Calculated properties

According to RPBE, dangling bond on a silicon atom with two nitrogen and one oxygen nearest neighbors, in the vicinity of the Si₄O₅N₂/Si(001) interface (4.1 Å into the amorphous Si4O5N2 from interface 1, total charge 0, reaction: Si-H + H2O → Si-OH + H2) (remark: one path at one site in one model; an end point may not be fully relaxed; more than one step, with one saddle converged; no saddle lies above both ends; not checked against measurements) has a transition-state energy ETS referenced to the isolated neutral passivated dangling bond and H₂O(g) of 0.42 eV.
According to RPBE, a near-interface Ga dangling bond with three N back-bonds at SiO₂ on both polar faces of GaN (0.7 Å into the GaN from interface 1, the Ga face, (0001), of GaN against SiO2, total charge 0, reaction: Ga-H + H2O → Ga-OH + H2) (remark: one path at one site in one model; an end point may not be fully relaxed; more than one step, with one saddle converged; not checked against measurements) has a transition-state energy ETS referenced to the isolated neutral passivated dangling bond and H₂O(g) of 1.64 eV.
According to RPBE, Si• with Ge, O and Si back bonds near the interface of HfO₂/SiO₂ on Si₀.₇₅Ge₀.₂₅(001) coherently strained to Si (0.6 Å into the Si0.75Ge0.25 from interface 1, the upper (001) face of Si0.75Ge0.25 against SiO2, total charge 0, reaction: Si-F + H2O → Si-OH + HF) (remark: one path at one site in one model; more than one step, with one saddle converged; not checked against measurements) has a transition-state energy ETS referenced to the isolated neutral passivated dangling bond and H₂O(g) of 2.21 eV.
According to DFT (r2SCAN), three-coordinated Si defect (2 × Si, 1 × O neighbors) near the interface of Si(001) with a SiO₂/HfO₂ stack, SiO₂ next to the Si (0.5 Å into the Si from interface 4, the lower (001) face of Si against SiO2, total charge 0, reaction: Si-H + H2O → Si-OH + H2) (remark: one path at one site in one model; more than one step, with one saddle converged; not checked against measurements) has a transition-state energy ETS referenced to the isolated neutral passivated dangling bond and H₂O(g) of 1.05 eV.
According to r2SCAN+rVV10, a Si dangling bond back-bonded to three O atoms near the interface of SiO₂ on the polar (0001) and (000-1) faces of 4H-SiC (4.6 Å into the amorphous SiO2 from interface 1, the Si face, (0001), of 4H-SiC against SiO2, total charge 0, reaction: Si-Cl + H2O → Si-OH + HCl) (remark: one path at one site in one model; an end point may not be fully relaxed; a higher saddle may be missing; not checked against measurements) has a transition-state energy ETS referenced to the isolated neutral passivated dangling bond and H₂O(g) of 0.85 eV.